Q: What does HSE06+D3 give for monoclinic Si<sub>2</sub>Te (P2/c, monoclinic)?
A: The calculated direct gap E<sub>g</sub>^dir is 1.23 eV, the calculated density is 4.27 g/cm³ and the energy above the convex hull of competing phases is 87 meV per atom.

Task: estimate the r2SCAN+rVV10 result for the (101) surface of Ca7Sb3O2 (I4/mmm).
Answer: E<sub>surf</sub> 0.7 J m⁻²

Task: estimate the r²SCAN result for orthorhombic zirconium ruthenium oxide (Zr<sub>3</sub>RuO) (Cmcm, orthorhombic).
Answer: rigidity modulus 74 GPa and tensile modulus 193 GPa

Task: estimate the r²SCAN result for a cubic Mg<sub>4</sub>TeS<sub>3</sub>(110) slab (Pm-3m, cubic).
Answer: E<sub>surf</sub> 0.3 J m⁻²

Task: estimate the r²SCAN result for BaPd2S4 (P21/m).
Answer: calculated band-gap energy 0.5 eV

Q: What does Meep, on r2SCAN+D4 give for Bi4Te2S (R-3m)?
A: The ER of the wire-grid polarizer (WGP) at 248 nm is 16.5 dB and the transmission of the wire grid at 248 nm is 47 %.

Task: estimate the r2SCAN+rVV10 result for MgZn4Te5 (P3m1).
Answer: calculated density 5.27 g/cm³, energy above the convex hull of competing phases 17 meV per atom and atomization energy per atom 2.72 eV/atom

Q: What does r²SCAN give for orthorhombic AuY2Te (Cmcm)?
A: The calculated density is 7.80 g/cm³, the energy above the convex hull of competing phases is 28 meV per atom, the atomization energy per atom is 4.73 eV/atom and the Fermi-level density of states is 0.48 per eV per atom.

Q: What does ensemble Monte Carlo (on r2SCAN's valleys corrected by HSE06) give for cubic Zn<sub>4</sub>B<sub>6</sub>O<sub>13</sub> (I-43m, cubic)?
A: The peak electron drift velocity is 1.45 10⁷ cm/s, the field E at which electron v<sub>d</sub> reaches 90% of v<sub>max</sub> is 700 kV/cm, the MC-simulated electron mobility μ<sub>n</sub> along the applied field is 82 cm²/(V s), the electron ⟨E⟩ at 300 kV/cm is 0.087 eV, the electron ⟨v⟩ over the first 50 nm travelled at F = 300 kV/cm is 1.003 10⁷ cm/s and the electron drift velocity under an applied field of 300 kV/cm is 1.03 10⁷ cm/s.

Task: estimate the GGA-PBEsol result for cubic Mo-Al compound MoAl<sub>12</sub> (Im-3, cubic).
Answer: bulk modulus B<sub>0</sub> 96 GPa

Q: What does r²SCAN give for an orthorhombic Er-Ir-Sn compound Er<sub>2</sub>Ir<sub>3</sub>Sn<sub>5</sub>(100) slab (Cmc2<sub>1</sub>, orthorhombic)?
A: The E<sub>surf</sub> is 1.3 J m⁻².

Q: What does r2SCAN+rVV10 give for hexagonal Cs<sub>6</sub>SiS<sub>4</sub> (P6<sub>3</sub>mc, hexagonal)?
A: The atomic volume is 38 Å^3/atom.